Simulation summary

| crystal | case | method | remark | result |
|---|---|---|---|---|
| the reaction Mo(cyclo[CCHCHCHCH])(CH2CHCH2)(CO)2* → Mo(CH2CHCH2)(CO)2* + cyclo[CCHCHCHCH]* on Mo(111) | - | harmonic transition-state theory on optB88-vdW//rev-vdW-DF2 | the same calculation in rev-vdW-DF2 missed its lab check on barriers; the saddle has no imaginary mode on a rigid slab; the barrier may be far too high, as the path may not begin at the reactant's lowest pose | 200 °C forward rate constant, log10(k/s⁻¹) 9.1; 300 °C forward rate constant, log10(k/s⁻¹) 9.7; 400 °C forward rate constant, log10(k/s⁻¹) 10.2; lg(k_rev/s⁻¹) at 300 °C, site-normalised, unit coverages 2.1 |
| hydrogenated amorphous silicon carbonitride (SiCN:H) with 39% H (modelled as Si36N22C28H54) | reaction Si-C + NH3 → Si-NH2 + H-C of one molecule with one Si-C bond, lowest found in a search over such bonds | PBE0-D3(BJ) on r2SCAN+rVV10 geometries | the same calculation in r2SCAN+rVV10 missed its lab check on reaction energies; the glass is a bond-switching model | ΔEr with respect to the isolated gas molecule and the empty glass host (exothermic if < 0) -1.52 eV |
| bare (110) face of tungsten | inhibitor layer of butanoic acid (bound by nPrCOOH → C4H7O* + O* + ½ H2), 1.48 nm² periodic slab model | optB88-vdW//r2SCAN+rVV10 | r2SCAN+rVV10 missed its lab check on layers' densities and losses; the first product reacted further | coverage-dependent reaction energy per added molecule (0 to 0.7 molecules per nm²) -3.81 eV; coverage-dependent reaction energy per added molecule (0.7 to 1.3 molecules per nm²) -4.05 eV; coverage-dependent reaction energy per added molecule (1.3 to 2 molecules per nm²) -3.99 eV; coverage-dependent reaction energy per added molecule (2 to 2.7 molecules per nm²) -3.66 eV; coverage-dependent reaction energy per added molecule (2.7 to 3.4 molecules per nm²) -2.78 eV; coverage-dependent reaction energy per added molecule (3.4 to 4 molecules per nm²) -2.64 eV |
| interstitial H in a TiN(001)/a-HfO2/TiN(001) stack with an excess of 5.2 O per nm² | 3.2 Å deep in the electrode from interface 1, areal density 8.6×10¹³ cm⁻² | LAK | one site in one model | atoms-in-molecules (AIM) net charge on the hydrogen atom -0.42 e |